{"compound": "MgCo4O8", "space_group": "C2/m", "method": "r²SCAN+U", "principal EFG component Vzz at the Mg site [×10²¹ V/m²]": -0.68, "Mg quadrupolar asymmetry parameter ηQ": 0.77, "absolute value of the nuclear quadrupole coupling constant of magnesium [MHz]": 3.25, "maximum magnesium nuclear quadrupole resonance (NQR) frequency [MHz]": 0.893}
{"compound": "ScCo3Al2", "space_group": "P-3m1", "method": "DFT (r2SCAN)", "highest spin moment in any atom-centred sphere [μ_B]": 0.76}
{"compound": "Y5Pd2As", "space_group": "I4/mcm", "method": "DFT (r2SCAN)", "mean net atomic charge of Y from Bader analysis [e]": 1.39, "mean net atomic charge of Pd from Bader analysis [e]": -2.25, "mean net atomic charge of As from Bader analysis [e]": -2.18}
{"compound": "CeUCl6", "space_group": "P-6", "method": "r²SCAN+U", "cerium 5d occupation number per atom": 1.5, "cerium 4f occupation number per atom": 1.2, "band center ε_4f − E_VBM of occupied Ce states [eV]": -1.36, "uranium 6d occupation number per atom": 1.6, "uranium 5f occupation number per atom": 3.2, "band center ε_5f − E_VBM of occupied U states [eV]": -0.13}